Calculated properties

Q: What does r²SCAN+rVV10 give for a 2-atom Sn cluster on Si(111), with one CH3 on each top Si atom (lowest form found, unreacted with the surface) (remark: this method missed its lab check)?
A: The E$_b$/n relative to isolated adatoms (positive = attractive) is 1.02 eV, the E_(N−1) + E$_1$ − E$_N$ (adsorbed clusters and isolated adatom) is 2.03 eV and the average binding energy per atom of the supported cluster, free-atom reference (positive = bound) is 1.44 eV.

Task: estimate the PBEsol result for Rh_6 supported on α-cristobalite SiO$_2$(101) at a surface NH$_2$ coverage of 4.9 nm⁻² (lowest-energy structure found, unreacted with the surface) (remark: the same calculation in r2SCAN+rVV10 missed its lab check; may include a change of the surface itself; the program warned about an electronic state; the surface is metastable, as it has a lower form).
Answer: E$_b$/n relative to isolated adatoms (positive = attractive) 1.05 eV, E_(N−1) + E$_1$ − E$_N$ (adsorbed clusters and isolated adatom) 1.16 eV, energy per atom above the bulk-metal reference 2.64 eV and average binding energy per atom of the supported cluster, free-atom reference (positive = bound) 4.04 eV

Task: estimate the rev-vdW-DF2 result for a 5-atom Rh cluster on bare hexagonal La$_2$O$_3$(0001) (lowest-energy structure found, unreacted with the surface) (remark: the same calculation in r2SCAN+rVV10 missed its lab check).
Answer: E$_b$/n relative to isolated adatoms (positive = attractive) 1.42 eV, E_(N−1) + E$_1$ − E$_N$ (adsorbed clusters and isolated adatom) 2.20 eV, energy per atom above the bulk-metal reference 2.02 eV, average binding energy per atom of the supported cluster, free-atom reference (positive = bound) 4.09 eV and dissociation energy into adsorbed 3-atom and 2-atom clusters 3.49 eV

Q: What does r²SCAN+rVV10 give for a 5-atom Pd cluster on bare GaAs(110) (lowest form found, unreacted with the surface) (remark: this method missed its lab check; an atom lies within the surface; a larger cell may hold a lower, longer shape; rests on an intact structure that is metastable against reacting with the surface)?
A: The E$_b$/n relative to isolated adatoms (positive = attractive) is -0.05 eV, the average binding energy per atom of the supported cluster, free-atom reference (positive = bound) is 3.88 eV and the dissociation energy into adsorbed 3-atom and 2-atom clusters is 0.13 eV.

Task: estimate the PBEsol result for a 6-atom In cluster on monolayer 1T-HfS2 (lowest form found, unreacted with the surface) (remark: the same calculation in r2SCAN+rVV10 missed its lab check; a larger cell may hold a lower, longer shape).
Answer: E$_b$/n relative to isolated adatoms (positive = attractive) -0.26 eV, E_(N−1) + E$_1$ − E$_N$ (adsorbed clusters and isolated adatom) -0.57 eV, average binding energy per atom of the supported cluster, free-atom reference (positive = bound) 2.25 eV, dissociation energy into adsorbed 4-atom and 2-atom clusters -0.76 eV and dissociation energy into adsorbed 3-atom and 3-atom clusters -0.83 eV

Task: estimate the PBEsol result for a 3-atom Ta nanocluster on Mo(110) with O occupying threefold hollows in a (2×1) superstructure at 50% of a monolayer (lowest-energy motif found, surface reactions not excluded) (remark: the same calculation in r2SCAN+rVV10 missed its lab check; it reacts with the surface, and a lower structure may well be missing).
Answer: E$_b$/n relative to isolated adatoms (positive = attractive) 1.25 eV, energy per atom above the bulk-metal reference 0.18 eV and average binding energy per atom of the supported cluster, free-atom reference (positive = bound) 8.75 eV

Task: estimate the rev-vdW-DF2 result for a 5-atom Sn cluster on 4H-SiC(0001), with one H on each top Si atom (lowest form found, unreacted with the surface) (remark: the same calculation in r2SCAN+rVV10 missed its lab check).
Answer: E$_b$/n relative to isolated adatoms (positive = attractive) 2.09 eV, E_(N−1) + E$_1$ − E$_N$ (adsorbed clusters and isolated adatom) 2.66 eV and dissociation energy into adsorbed 3-atom and 2-atom clusters 3.91 eV

Q: What does rev-vdW-DF2 give for a 3-atom Pt cluster on hydroxylated monoclinic HfO2(-111), with 2.3 terminal OH and 2.3 bridging OH per nm² (lowest form found, unreacted with the surface) (remark: the same calculation in r2SCAN+rVV10 missed its lab check)?
A: The E$_b$/n relative to isolated adatoms (positive = attractive) is 0.21 eV and the energy per atom above the bulk-metal reference is 1.94 eV.

Q: What does r²SCAN+rVV10 give for a 4-atom Sb cluster on Co(0001) (lowest form found, unreacted with the surface) (remark: this method missed its lab check; a larger cell may hold a lower, longer shape)?
A: The E$_b$/n relative to isolated adatoms (positive = attractive) is 0.08 eV, the E_(N−1) + E$_1$ − E$_N$ (adsorbed clusters and isolated adatom) is 0.13 eV, the average binding energy per atom of the supported cluster, free-atom reference (positive = bound) is 4.06 eV and the dissociation energy into adsorbed 2-atom and 2-atom clusters is 0.14 eV.

Task: estimate the r²SCAN+rVV10 result for Zn_4 on θ-TaN(0001) terminated by 1 ML NH at the next N sites (lowest-energy structure found, unreacted with the surface) (remark: this method missed its lab check; a larger cell may hold a lower, longer shape; the program warned about an electronic state; the slab's magnetism may be an artefact; an idealized termination).
Answer: E$_b$/n relative to isolated adatoms (positive = attractive) 0.42 eV, energy per atom above the bulk-metal reference 1.06 eV and average binding energy per atom of the supported cluster, free-atom reference (positive = bound) 0.63 eV

Q: What does RPBE give for the clean TiN(100) surface with an adsorbed Mg_2 cluster (lowest-energy structure found, unreacted with the surface) (remark: the same calculation in r2SCAN+rVV10 missed its lab check)?
A: The E$_b$/n relative to isolated adatoms (positive = attractive) is 0.24 eV, the E_(N−1) + E$_1$ − E$_N$ (adsorbed clusters and isolated adatom) is 0.48 eV, the energy per atom above the bulk-metal reference is 0.85 eV and the average binding energy per atom of the supported cluster, free-atom reference (positive = bound) is 0.48 eV.

Task: estimate the RPBE result for a 3-atom Al nanocluster on W(110) with O occupying threefold hollows in a (2×1) superstructure at 50% of a monolayer (lowest-energy motif found, surface reactions not excluded) (remark: the same calculation in r2SCAN+rVV10 missed its lab check; it reacts with the surface, and a lower structure may well be missing).
Answer: E$_b$/n relative to isolated adatoms (positive = attractive) 0.85 eV, energy per atom above the bulk-metal reference -0.37 eV and average binding energy per atom of the supported cluster, free-atom reference (positive = bound) 3.53 eV

Task: estimate the RPBE result for a 4-atom Zn cluster on Ta(110) (lowest form found, unreacted with the surface) (remark: the same calculation in r2SCAN+rVV10 missed its lab check).
Answer: E$_b$/n relative to isolated adatoms (positive = attractive) 0.02 eV, E_(N−1) + E$_1$ − E$_N$ (adsorbed clusters and isolated adatom) 0.06 eV, energy per atom above the bulk-metal reference -0.46 eV, average binding energy per atom of the supported cluster, free-atom reference (positive = bound) 1.20 eV and dissociation energy into adsorbed 2-atom and 2-atom clusters 0.13 eV

Task: estimate the r²SCAN+rVV10 result for a 3-atom Re nanocluster on the hydroxylated α-Al$_2$O$_3$(0001) surface carrying 15.3 bridging OH per nm² (lowest-energy structure found, unreacted with the surface) (remark: this method missed its lab check).
Answer: E$_b$/n relative to isolated adatoms (positive = attractive) 2.39 eV, energy per atom above the bulk-metal reference 4.78 eV and average binding energy per atom of the supported cluster, free-atom reference (positive = bound) 3.18 eV

Task: estimate the r²SCAN+rVV10 result for 3-atom Nb nanocluster on adsorbate-free beta-Mo$_2$N(001) (lowest-energy structure found, unreacted with the surface) (remark: this method missed its lab check; rests on an intact structure that is metastable against reacting with the surface; the slab's magnetism may be an artefact).
Answer: E$_b$/n relative to isolated adatoms (positive = attractive) 0.52 eV, E_(N−1) + E$_1$ − E$_N$ (adsorbed clusters and isolated adatom) 0.89 eV, energy per atom above the bulk-metal reference 1.15 eV and average binding energy per atom of the supported cluster, free-atom reference (positive = bound) 5.61 eV

Q: What does RPBE give for a 3-atom Bi cluster on bare TaC(100) (lowest form found, unreacted with the surface) (remark: the same calculation in r2SCAN+rVV10 missed its lab check; a cluster changed between flat and heaped in this method)?
A: The E$_b$/n relative to isolated adatoms (positive = attractive) is -0.09 eV, the E_(N−1) + E$_1$ − E$_N$ (adsorbed clusters and isolated adatom) is 0.03 eV and the average binding energy per atom of the supported cluster, free-atom reference (positive = bound) is 2.18 eV.